r2SCAN on HSE06 geometries predicts that Zr substituting for Mg in B1 MgO (charge 0, spin 1, about D4h symmetry, nucleus: Mg with 6 O at 2.10 to 2.13 Å, 3.0 Å from the atom with the most spin, mean of 8 alike) has a ²⁵Mg nuclear quadrupole coupling constant of 1.28 MHz and a net spin within the atom's Voronoi cell of 0.017 electrons.